Computed values

formula  symmetry  system  measured  method  remark  result
SnGe2  C2/m, #12  -  -  r2SCAN meta-GGA  -  lattice constant a 18.43 Å; lattice constant b 4.230 Å; lattice constant c 8.460 Å; density 5.463 g/cm³; mean distance to the nearest neighbour 2.528 Å; β of the conventional cell 103.3 °
Cs3ReO4  Imm2, #44  arsenic substitutional on oxygen (As_O) (5-fold site), As doping level: 25%  -  HSEsol  doubtful: the run may have ended in a false, metastable or unconverged electronic or spin state  theoretical widest gap near the Fermi level 1.992 eV; theoretical gap between filled and empty levels 0.000 eV
Y3Sc4InN8  R3m, #160  neutral scandium vacancy (V_Sc) (site 3 of 4), 48-atom simulation cell  -  DFT-LDA  doubtful: the moment doesn't fit the electron count, so bands are partly filled on this k-mesh  net spin moment of the cell 1.625 μB; largest spin moment on one atom 0.332 μB
ordered W0.5Mo0.5S0.5Se1.5  Pm, #6  free-standing 2D crystal, 1 ML  -  rev-vdW-DF2  doubtful  electron affinity 4.2 eV
WMo2STe3Se2  Cm, #8  -  -  r2SCAN+rVV10  -  density 7.497 g/cm³; mean distance to the nearest neighbour 2.554 Å; lattice constant a 17.56 Å; lattice constant b 3.400 Å; lattice constant c 7.216 Å; β of the conventional cell 102.7 °
cadmium sulfide  Pmmn, #59  selenium substitutional on sulfur (Se_S) (site 1 of 2), 1/12 substitution  undoped CdS (wurtzite, P63mc): band gap = 2.5 eV (bulk)  sX-LDA  -  theoretical widest gap near the Fermi level 1.697 eV; theoretical gap between filled and empty levels 1.697 eV
RuPtO4  P21/c, #14  (010) face, 9.0-Å-thick slab  -  optB86b-vdW  -  density of states within about 0.2 eV of the Fermi level 0.700 states/eV per atom
TaVW4  P4/mmm, #123  (110) face, 6.7-Å-thick slab  -  r2SCAN meta-GGA  -  work function 4.9 eV
Ag2GeS2Te  Imm2  (010) surface, 17.8 Å film  -  HISS  -  theoretical band gap 1.5 eV
CsRbAg2HfSe4  P2, #3  tantalum substitutional on hafnium (Ta_Hf), 1/4 substitution  -  GGA-PBEsol  -  theoretical widest gap near the Fermi level 1.648 eV; theoretical gap between filled and empty levels 0.000 eV
BaSn5Te6  C2/m, #12  (010) face, 13.6-Å-thick slab  -  rev-vdW-DF2  -  electron affinity 4.3 eV
Ti7NbMo2Ni2  I4mm, #107  -  -  GGA-PBEsol  -  theoretical band gap 0.0 eV
Mo3S3Br  R-3, #148  neutral bromine-on-molybdenum antisite defect (Br_Mo), vs. pure elements, 28 atoms/cell  -  MS0  doubtful: it includes the strain energy of another functional's geometry  formation energy 4.7 eV
MgIrRhAl  F-43m  -  -  r2SCAN meta-GGA  -  lattice constant a 6.051 Å; density 10.39 g/cm³; mean distance to the nearest neighbour 2.620 Å; shortest distance between two atoms 2.620 Å
LaNiRuGe2  I-4m2  (100) surface, 8.1 Å film  -  GGA-PBEsol  doubtful: the cells may differ in a second way, such as a distortion that only some of them made, so their differences needn't come from the stated change  surface energy 1.5 J/m2
Cu2AsSe2S  Cmc21, #36  (010) face, 7.3-Å-thick slab  -  DFT-LDA  -  density of states within about 0.2 eV of the Fermi level 0.614 states/eV per atom
inverse Heusler Fe2CoGe  -  (110) face, 4.0-Å-thick slab  -  r2SCAN meta-GGA  -  mean distance to the nearest neighbour 2.401 Å; distance between the film's outermost nuclei 2.289 Å; shortest distance between two atoms 2.374 Å
copper indium sulfide  R3m, #160  (11-20) face, 7.8-Å-thick slab  -  PET-MAD-S 1.6+D3(BJ) (machine-learned potential)  -  surface energy 0.6 J/m2
YSc2N3  Pmmn, #59  (100) face, 9.7-Å-thick slab  -  HSE06 hybrid DFT  -  electron affinity 2.0 eV
CsMg2Cd2As3  Pmmm  Hg substituting for Cd, 1 in 8  -  GGA-PBEsol  -  substitution energy 0.3 eV
MgTa2Pd9  P4/mmm, #123  molybdenum substitutional on tantalum (Mo_Ta), 1/8 substitution  -  GGA-PBEsol  doubtful  net spin moment of the cell 1.874 μB
Pt4AgCu5  P4/mmm, #123  -  -  optPBE-vdW  doubtful: it includes the strain energy of another functional's geometry  formation energy -0.1 eV/atom
YScSe2  R-3m  Te substituting for Se, 1 in 14  -  HSE06 hybrid DFT  -  density of states within about 0.4 eV of the Fermi level 0.456 states/eV per atom
Nb4B2SnAs  P-6m2, #187  -  -  PBEsol+DMFT  -  largest lasting moment of a d shell in the paramagnet 0.056 μB; largest instantaneous moment of a d shell 1.706 μB
ordered Sn0.5Si0.5O2  P63, #173  -  -  WC  doubtful: it includes the strain energy of another functional's geometry  energy of mixing from SiO2 and SnO2 in the P6322 structure 11.24 meV/atom
Nb3Au  Pm-3n  Rh substituting for Au, 1 in 8  -  vdW-DF-cx  doubtful: it includes the strain energy of another functional's geometry  substitution energy -0.6 eV
HfNAt  -  carbon substitutional on nitrogen (C_N) in a sheet, 1/8 substitution  -  r2SCAN+D3(BJ)  doubtful  work function 5.3 eV
Mo2C  P-31m  (10-10) surface, 9.0 Å film  Mo2C (phase not stated): work function = 4.74 eV  HSE06 hybrid DFT  -  work function 4.6 eV
K2YSbS4  P2/m, #10  -  -  r2SCAN meta-GGA  -  lattice constant a 7.049 Å; lattice constant b 4.040 Å; lattice constant c 7.660 Å
CsRb2Cr3Se6  Cm, #8  -  -  GGA-PBEsol  -  longitudinal speed of sound in a polycrystal 4.011 km/s; transverse speed of sound in a polycrystal 2.286 km/s; elastic Debye temperature 261.1 K
CoSn4  I41/acd, #142  (110) face, 4.3-Å-thick slab  -  HSE06 hybrid DFT  -  work function 4.5 eV
LaPdSi  I41md, #109  -  -  r2SCAN+D3(BJ)-ATM  -  formation energy -1.0 eV/atom